First-principles data

HfPt5Si (space group P4/mmm), neutral Pt vacancy
functional: r2SCAN with the RPA's correction
formation energy of a neutral Pt vacancy including the random phase approximation correction: 2.08 eV

hexagonal Pt3LaLi2 (space group P6/mmm, no. 191), neutral Pt vacancy
functional: r2SCAN with the RPA's correction
formation energy of a neutral Pt vacancy including the random phase approximation correction: 2.44 eV